Simulation summary

When cubic KIn3Te5 (space group #198) is calculated with r2SCAN+rVV10, the bulk modulus B0 is 24 GPa.
We ran phonons at Γ and the response to a field (r2SCAN+rVV10) on rhombohedral Si2O3Cl2 (space group #148) (temperature: 300, carriers: electrons, doping: 19) and found that its AMSET input static dielectric constant ε0 is 3.5 and its effective polar optical phonon energy ħω_po is 67 meV.
We ran r2SCAN+rVV10 on tetragonal La2InO2 (space group #139) (face: (0 0 1)) and found that its average surface energy γ_avg of the Wulff particle is 0.86 J/m², its equilibrium morphology flatness is 1.25, its elongation of the equilibrium morphology is 1, its E_form (5 nm NP) is -2.517 eV/atom and its A({001})/A_total from the Wulff construction is 0.0 %.
We ran DFT-HSE06 on Tl2AgAlF6 (space group Fm-3m) and found that its E_form is -2.48 eV/atom.